{"formula": "Br loss from WBr5* to give WBr4* and Br* on the Si-terminated (112) facet of tetragonal-phase WSi2 already carrying 5.6 I adatoms per nm²", "case": "1.24 nm² cell", "xc": "RPBE//rev-vdW-DF2", "remark": "the layer has a lower arrangement that the search missed; the surface itself rearranges; the layer rearranges into a higher form than its reference, and a lower one may exist; may include a further rebuilding of the surface; any barrier to entering the layer is left out", "energy of the activated complex relative to the reactant in the gas phase [eV]": 1.81}
{"formula": "N2H4(ad) → 2 NH2(ad) on Ir(111) (PF3 precoverage: 2.9 nm⁻²)", "case": "1.03 nm² cell", "xc": "rev-vdW-DF2", "remark": "this method missed its lab check on clean surfaces' barriers; the barrier may be too low, as DFT didn't follow the whole path; any barrier to entering the layer is left out", "energy of the activated complex relative to the reactant in the gas phase [eV]": -1.49}
{"formula": "cleavage of CH3CHCH2* into CH2CHCH2* + H* on a δ-Ni2Si(100) slab (cell axes b < a < c) terminated by Ni and pre-covered by 13.4 Si per nm²", "case": "1.05 nm² cell", "xc": "r²SCAN+rVV10//rev-vdW-DF2", "remark": "the same calculation in rev-vdW-DF2 missed its lab check on clean surfaces' barriers; the barrier may be too high, as the path starts above the reactants' lowest state; the surface itself rearranges", "energy of the activated complex relative to the reactant in the gas phase [eV]": -0.64, "change in transition-state energy from the clean surface, with both energies relative to the gas [eV]": 0.27}
{"formula": "MoOCl3* dissociation to MoOCl2* + Cl* on NH/Mo(110) with 10.7 NH species/nm²", "case": "1.12 nm² cell", "xc": "RPBE//rev-vdW-DF2", "remark": "the layer rearranges into a higher form than its reference, and a lower one may exist", "energy of the activated complex relative to the reactant in the gas phase [eV]": -0.19, "change in transition-state energy from the clean surface, with both energies relative to the gas [eV]": 2.82}
{"formula": "HCHO* → CH2* + O* on acac-precovered Ru(0001) (2.5 acac/nm²)", "case": "1.59 nm² cell, acac: acetylacetonate", "xc": "r²SCAN+rVV10//rev-vdW-DF2", "remark": "the same calculation in rev-vdW-DF2 missed its lab check on clean surfaces' barriers; the barrier may be too high, as the path starts above the reactants' lowest state; any barrier to entering the layer is left out", "energy of the activated complex relative to the reactant in the gas phase [eV]": -0.54}
{"formula": "reaction Ti(N(CH3)2)3(Cp)* → Ti(cyclo[CCHCHCHCH])(N(CH3)2)3* + H* on Si-terminated C54-TiSi2(111) precovered with 17.6 Ti per nm²", "case": "1.82 nm² cell", "xc": "RPBE//rev-vdW-DF2", "remark": "the program warned about an electronic state", "energy of the activated complex relative to the reactant in the gas phase [eV]": -0.82}
{"formula": "the reaction CoCp2* → Co(Cp)* + (Cp)* on Co/Si-terminated CoSi(100) precovered with 10.2 H per nm²", "case": "1.56 nm² cell", "xc": "optB88-vdW//rev-vdW-DF2", "remark": "the same calculation in rev-vdW-DF2 missed its lab check on clean surfaces' barriers; a lower path may have been missed; DFT didn't follow the whole path", "energy of the activated complex relative to the reactant in the gas phase [eV]": 0.02}
{"formula": "transfer of one hydrogen atom from Rh(CH2CHCH2)(CO)2* to the surface, leaving Rh(CH2CHCH)(CO)2*, on RhAl(110) (Al/Rh-terminated, 4.0 preadsorbed C2H5/nm²)", "case": "1.01 nm² cell", "xc": "RPBE//rev-vdW-DF2", "remark": "the barrier may be too high, as the path starts above the reactants' lowest state; the layer rearranges into a higher form than its reference, and a lower one may exist", "energy of the activated complex relative to the reactant in the gas phase [eV]": 2.02, "change in transition-state energy from the clean surface, with both energies relative to the gas [eV]": 2.14}
{"formula": "Cl loss from SiHCl3* to give SiHCl2* and Cl* on the Si-terminated (10-12) facet of TaSi2 already carrying 7.9 Br adatoms per nm²", "case": "1.53 nm² cell", "xc": "optB88-vdW//rev-vdW-DF2", "remark": "the same calculation in rev-vdW-DF2 missed its lab check on clean surfaces' barriers; the layer has a lower arrangement that the search missed; the surface itself rearranges; the layer rearranges into a higher form than its reference, and a lower one may exist; may include a further rebuilding of the surface; only an estimate, as no saddle converged", "energy of the activated complex relative to the reactant in the gas phase [eV]": 2.00}
{"formula": "the reaction Co(tmeda)Cl2* → Co(tmeda)Cl* + Cl* on Si-terminated CoSi2(111) precovered with 2.7 N(CH3)2 per nm²", "case": "1.49 nm² cell, tmeda: tetramethylethylenediamine", "xc": "optB88-vdW//rev-vdW-DF2", "remark": "the same calculation in rev-vdW-DF2 missed its lab check on clean surfaces' barriers; only an estimate, as no saddle converged", "energy of the activated complex relative to the reactant in the gas phase [eV]": -1.92}
{"formula": "reaction Al(CH3)3* → Al(CH3)2* + CH3* on Al-terminated RuAl(100) precovered with 2.5 Me-amd per nm²", "case": "1.61 nm² cell, Me-amd: N,N'-dimethylacetamidinate", "xc": "rev-vdW-DF2", "remark": "this method missed its lab check on clean surfaces' barriers; the layer rearranges into a higher form than its reference, and a lower one may exist; any barrier to entering the layer is left out", "energy of the activated complex relative to the reactant in the gas phase [eV]": -0.05}
{"formula": "H2O* → OH* + H* step on an Rh(111) slab with 2.5 Me-amd per nm² already adsorbed", "case": "1.57 nm² cell, Me-amd: N,N'-dimethylacetamidinate", "xc": "r²SCAN+rVV10//rev-vdW-DF2", "remark": "the same calculation in rev-vdW-DF2 missed its lab check on clean surfaces' barriers; any barrier to entering the layer is left out; the slab's lower magnetic state isn't used", "energy of the activated complex relative to the reactant in the gas phase [eV]": 0.16}